DFT results

chalcopyrite CuGaTe2 (space group I-42d)
functional: HSEsol
energy of formation: -0.40 eV/atom
experiment: formation enthalpy = -168.2 kJ/mol

AgMgAlTe3 (space group C2221)
functional: r2SCAN+rVV10
energy of formation: -0.60 eV/atom

BeSiAs2 (space group Pna21)
functional: HSE06
energy of formation: -0.28 eV/atom

AuCu3H (space group Pm-3m, no. 221)
functional: r2SCAN
energy of formation: 0.05 eV/atom

Cd3Pt5 (space group I4/mmm, no. 139)
functional: r2SCAN
energy of formation: -0.33 eV/atom

Co4Si2Zr (space group P4_2/mnm, no. 136)
functional: r2SCAN
energy of formation: -0.48 eV/atom

Cl2Hg2O (space group P2_1/c, no. 14)
functional: r2SCAN+D4
energy of formation: -0.65 eV/atom

Co2HfSi (space group P6_3/mmc, no. 194)
functional: r2SCAN
energy of formation: -0.50 eV/atom

MgRbSb (space group Cmcm, no. 63)
functional: r2SCAN
energy of formation: -0.69 eV/atom

AsMo3TaW10 (space group P4/nmm, no. 129)
functional: r2SCAN
energy of formation: -0.04 eV/atom

In6Li6Mg6SeTe17 (space group P1, no. 1)
functional: HSEsol
energy of formation: -0.83 eV/atom

CaMgAl4O8 (space group P21/m)
functional: HSE06
energy of formation: -3.05 eV/atom